First-principles data

monoclinic cobalt chromium silicide CoCrSi<sub>2</sub> [P2<sub>1</sub>], (001) surface, 9.0 Å thin film
functional: DFT (PBEsol)
density of states within about 0.2 eV of the Fermi level: 0.633 states/eV per atom
spin polarisation near the Fermi level: -32.03 %
largest spin moment on one atom: 2.449 μB

monoclinic WMoC<sub>2</sub>S<sub>2</sub> [Cm], (010) surface, 3.7 Å thin film
functional: DFT (LDA)
density of states within about 0.2 eV of the Fermi level: 0.545 states/eV per atom